Calculated properties

## Al2Cu (Cmcm), neutral vacancy on the Cu sublattice, 36-atom cell, Al-rich
MACE-MPA-0 (machine-learned potential) results
formation energy: 0.43 eV

## Cd2Zn4S3Te3 (Cm), neutral vacancy on the Te sublattice (site 1 of 3), 36-atom cell, from the pure elements
r2SCAN+D4 results
formation energy: 2.86 eV

## RuPtGeSi (P2_1), neutral vacancy on the Ru sublattice, 32-atom cell, from the pure elements
AM05 results
remark: doubtful: it includes the strain energy of another functional's geometry
formation energy: 1.38 eV

## ScGe2SbTe5 (P3m1), neutral vacancy on the Te sublattice (next to 3 Ge), 36-atom cell, from the pure elements
rVV10 results
formation energy: 2.06 eV

## InAl4P3As2 (R3m), neutral As-on-P antisite (next to 4 Al), 40-atom cell, from the pure elements
revTPSS results
remark: doubtful: it includes the strain energy of another functional's geometry
formation energy: 0.23 eV

## Hf4N3 (R3m), neutral vacancy on the N sublattice (site 1 of 3), 28-atom cell, Hf-rich
PBEsol results
formation energy: 0.05 eV

## YNi5 (P6/mmm), neutral Y on the Ni site (6-fold site), 36-atom cell, Ni-rich
r2SCAN results
remark: doubtful: it includes the strain energy of another functional's geometry
formation energy: 2.99 eV

## HfZr2AlC4 (Pmmm), neutral Zr on the Hf site, 32-atom cell, from the pure elements
r2SCAN results
formation energy: 0.24 eV

## Ti2CN (Amm2), neutral vacancy on the N sublattice (site 2 of 3), 24-atom cell, from the pure elements
MACE-MPA-0 (machine-learned potential) results
formation energy: 3.11 eV

## open-framework Si (Si24) (Cmcm), neutral Si vacancy (site 1 of 3), 36-atom cell, from the pure elements
rSCAN results
remark: doubtful: it includes the strain energy of another functional's geometry
formation energy: 3.81 eV

## ordered LiCl0.5I0.5 (R-3m), neutral I on the Cl site, 28-atom cell, from the pure elements
r2SCAN results
remark: doubtful: it includes the strain energy of another functional's geometry
formation energy: 1.12 eV

## ordered Mg0.375Zn0.625O (Cm), neutral vacancy on the O sublattice (site 4 of 6), 32-atom cell, from the pure elements
PBEsol results
remark: doubtful: it includes the strain energy of another functional's geometry
formation energy: 4.20 eV